Within HSE03, InMgRh$_{2}$ (space group P4/mmm) is found to have a density of states within about 0.2 eV of the Fermi level of 0.282 states/eV per atom and a mean Fermi velocity of 7.335 10⁵ m/s.
WAg3 (space group Pmmm) was studied in PBEsol, where its density of states within about 0.2 eV of the Fermi level equals 0.582 states/eV per atom, its mean Fermi velocity equals 4.138 10⁵ m/s, its shear modulus (Hill average) equals 50.43 GPa, its Young's modulus (Hill average) equals 137.1 GPa, its Drude plasma energy (mean over directions) equals 4.916 eV and its resistivity times mean free path, ρλ (mean over directions) equals 12.36 10⁻¹⁶ Ω m².
Within rSCAN, TaW2N3 (space group R32) is found to have a density of states within about 0.2 eV of the Fermi level of 0.442 states/eV per atom.
Ir$_{2}$Ti$_{2}$Ba (space group I4/mmm) was studied in r²SCAN+SOC, where its density of states within about 0.2 eV of the Fermi level equals 0.763 states/eV per atom.
Within WC, Zr4InB2Se (space group P-6m2) (on the lattice of Zr4InC2Se) is found to have a density of states within about 0.2 eV of the Fermi level of 0.515 states/eV per atom.
Within PBEsol, rock-salt GaP (space group Fm-3m) is found to have a density of states within about 0.2 eV of the Fermi level of 0.528 states/eV per atom and a mean Fermi velocity of 8.383 10⁵ m/s.
Cu$_{4}$AuHf (space group F$\bar{4}$3m) was studied in optB86b-vdW, where its density of states within about 0.2 eV of the Fermi level equals 0.511 states/eV per atom.
Within r²SCAN, Nb3TiC2Sn2 (space group P3m1) (remark: doubtful: the average over energy may be far from the value at the Fermi level itself, and can even change the other way) is found to have a density of states within about 0.2 eV of the Fermi level of 0.459 states/eV per atom.
Within HSE12s, Ni3Si (space group Pm-3m) (+4.5% shear strain between [110] and [001]) is found to have a density of states within about 0.2 eV of the Fermi level of 0.375 states/eV per atom, a mean Fermi velocity of 2.020 10⁵ m/s, an energy relative to the unstrained cell of 8.510 meV/atom and a shear stress of 5.828 GPa.
Al$_{7}$Ti (space group P2/m) was studied in BEEF-vdW (remark: doubtful), where its density of states within about 0.2 eV of the Fermi level equals 0.519 states/eV per atom.
Sc4N3 (space group Pm-3m) was studied in PBEsol, where its density of states within about 0.2 eV of the Fermi level equals 0.483 states/eV per atom, its shear modulus (Hill average) equals 131.9 GPa, its Young's modulus (Hill average) equals 316.2 GPa, its elastic constant C11 equals 358.2 GPa, its elastic constant C12 equals 82.84 GPa and its elastic constant C44 equals 128.3 GPa.
YScAg4 (space group C2/m) (+1.5% biaxial strain in the (010) plane, other dimensions held) was studied in optB86b-vdW, where its density of states within about 0.2 eV of the Fermi level equals 0.440 states/eV per atom.
Within r²SCAN+SOC, HfTaC2 (space group R-3m) is found to have a density of states within about 0.2 eV of the Fermi level of 0.267 states/eV per atom and a mean Fermi velocity of 7.780 10⁵ m/s.
PdSc$_{3}$N (space group I4/mcm) was studied in LDA, where its density of states within about 0.2 eV of the Fermi level equals 1.101 states/eV per atom.
SnCd$_{4}$S$_{3}$Se$_{2}$ (space group Imm2) was studied in HSE06, where its density of states within about 0.2 eV of the Fermi level equals 0.080 states/eV per atom.
Within WC, MgPd$_{5}$ (space group P$\bar{6}$2m) (remark: doubtful) is found to have a density of states within about 0.2 eV of the Fermi level of 1.263 states/eV per atom.